Computed values

[r2SCAN] BPt2 [P6_3/mmc, #194], magnesium at the platinum position, 1 out of 16: a-axis length = 2.953 Å, unit cell dimension c = 10.27 Å, average nearest-neighbor distance at the 3-coordinate dopant site = 2.533 Å, relative change in volume per atom = 1.099 %
[LDA] Ge11Si [R3, #146], neutral germanium vacancy defect (site 3 of 7), Si-rich environment, 48 atoms per supercell (remark: doubtful: it includes the strain energy of another functional's geometry): ΔEf = 2.55 eV
[PBEsol] CaF6Mn(010) surface [C2/m, #12], 11.4 Å slab: VBM depth below vacuum = 7.34 eV
[r2SCAN+SOC] AsMoP(110) surface [C2/m, #12], 8.9 Å slab: work function Φ = 4.81 eV
[GAM] Co2GaNb2Sb [I-42d, #122] (remark: doubtful: it includes the strain energy of another functional's geometry): formation energy from the elements = 0.00 eV atom⁻¹
[PBEsol] Ag7Cu2 [C2/m, #12], neutral silver vacancy defect (site 3 of 4), Cu-rich environment, 36 atoms per supercell: ΔEf = 1.16 eV
[HSE06] Cu2MgZn10 [P-1, #2], neutral copper vacancy defect, 26-site supercell: density of states within about 0.4 eV of the Fermi energy = 0.260 states/eV per atom
[HSE06] Fe3InIr4O14 [R-3m, #166] (remark: not the ground state; doubtful): calculated band-gap energy = 0.00 eV
[r2SCAN-L] C11b AlCr2, iridium at the aluminum position, 1 out of 9: substitutional energy = 0.44 eV
[rVV10] Ga6Al2Se5S3 [P3m1], neutral H interstitial, 48-atom cell, from the pure elements: ΔEf = 1.45 eV
[LAK] AgAl5 [P3m1, #156], germanium at the aluminum position (site 6 of 10), 1 out of 40 (remark: doubtful: it includes the strain energy of another functional's geometry): substitutional energy = 0.80 eV
[r2SCAN] BaGe3Ir [I4mm, #107], antimony at the germanium position (4-fold site), 1 out of 15: density of states within about 0.4 eV of the Fermi energy = 0.351 states/eV per atom
[r2SCAN+rVV10] AlAs4BGa2(010) surface [Cm, #8], 5.7 Å slab: calculated Eg (direct) = 0.340 eV
[r2SCAN] HfFe2Ge [Fm-3m], neutral Ge vacancy, 32-atom cell (remark: doubtful: the run may have ended in a false, metastable or unconverged electronic or spin state): average outward relaxation of the first-neighbor shell around the defect = -0.306 Å, maximum host-atom displacement = 0.306 Å
[PBEsol] Cu6Ga6Y [C2/m, #12], silicon at the gallium position (site 3 of 3), 1 out of 12: substitutional energy = 0.16 eV
[HSE06] CaPd4Sn2Sr [P-6m2, #187], barium at the calcium position, 1 out of 4: density of states within about 0.4 eV of the Fermi energy = 0.390 states/eV per atom
[r2SCAN-L] Ag4Au3Mg2 [C2/m, #12]: calculated band-gap energy = 0.00 eV
[LDA] Be2SSe4Zn3 [Imm2, #44]: electron effective mass m* = 0.16 m₀
[HSE06] AlIn2N7Sc4 [Cm, #8], neutral indium vacancy defect (site 2 of 2), 42-site supercell (remark: doubtful: the moment doesn't fit the electron count, so bands are partly filled on this k-mesh): calculated largest gap near EF = 1.315 eV, calculated highest occupied to lowest unoccupied eigenvalue gap = 0.000 eV, net spin magnetization integrated over the cell = 2.75 μ_B, maximum site-projected spin moment = 0.454 μ_B
[PBEsol] In5TaTi6 [Cmmm, #65]: density of states within about 0.4 eV of the Fermi energy = 0.910 states/eV per atom
[PBEsol] InNZr2 MAX phase, sodium at the zirconium position, 1 out of 16: density of states within about 0.4 eV of the Fermi energy = 0.361 states/eV per atom
[MACE-MPA-0 (machine-learned potential)] Co5Cr [C2/m, #12] (remark: without LO-TO splitting): highest Γ-point phonon frequency = 221 cm^-1
[r2SCAN] Na4NpO5 [I4/m, #87]: calculated highest occupied to lowest unoccupied eigenvalue gap = 1.879 eV
[HSE06] Ti5Se4 [I4/m], Mg substituting for Ti (12-fold site), 1 in 15: density of states within about 0.4 eV of the Fermi energy = 0.481 states/eV per atom
[GAM] A15 W, substitutional lead (12-fold site), 1 out of 32 (remark: doubtful: it includes the strain energy of another functional's geometry): substitutional energy = 3.72 eV
[MACE-MPA-0 (machine-learned potential)] Ti2Ta2NbRu5 [P4/mmm], (110) surface, 8.6 Å film: surface energy γ = 2.18 J/m2
[r2SCAN] BaPbHgO2Br2 [Cm], (010) surface, 6.2 Å film: VBM depth below vacuum = 5.63 eV
[PET-OMat-S (machine-learned potential)] CaPPt3 [I4mm, #107]: elastic tensor component C44 = 47.12 GPa, Poisson's ratio (Voigt–Reuss–Hill average) = 0.337, longitudinal sound velocity vl (polycrystalline) = 4.098 km s⁻¹, transverse sound velocity vt of the polycrystalline aggregate = 2.033 km s⁻¹, θD from the mean sound velocity = 260.2 K
[HSE06] stannite-type Cu2GeHgS4(100) surface, 5.5 Å slab: VBM depth below vacuum = 6.32 eV
[r2SCAN+rVV10] Co7Ge3Si3Ti4 [R3m, #160], gold at the cobalt position (12-fold site), 1 out of 14: density of states within about 0.4 eV of the Fermi energy = 0.803 states/eV per atom
[HSE06] CsHS(101) surface [I4/m, #87], 12.0 Å slab: calculated Eg (direct) = 4.125 eV
[r2SCAN] F6InVZn(11-20) surface [P312, #149], 10.7 Å slab: maximum site-projected spin moment = 1.634 μ_B